Calculated properties

Task: estimate the r2SCAN ΔSCF on r2SCAN+rVV10 geometries result for a Cl atom (bonded to Hf of the surface) of reacted HCl (split into Cl (on Hf) and H (on O)) on clean (-111) face of HfO<sub>2</sub> in the monoclinic phase (at a coverage of 0.76/nm²) (remark: its lab check passed, but had no case like this; other products may be lower).
Answer: Cl 2p3/2 XPS peak position on a binding-energy scale zeroed at the adsorbate-free surface's vacuum level and calibrated with one measured line 203.41 eV

Q: What does PBEsol ΔSCF on r2SCAN+rVV10 geometries give for a Cl atom (in Cl2HMoO2; bonded to Mo; one of 2 alike) of reacted MoO2Cl2 (turned into Cl2HMoO2 (with H from the slab, on Si)) on Si(110) surface with each outermost Si atom capped by one H atom (at a coverage of 0.80/nm²) (remark: its lab check passed, but had no case like this; other products may be lower; less sure, as electrons probably drifted into a level that the hole pulls down; a charge-transfer final state, so the main line may lie higher)?
A: The Cl 2p3/2 XPS peak position on a binding-energy scale zeroed at the adsorbate-free surface's vacuum level and calibrated with one measured line is 203.29 eV.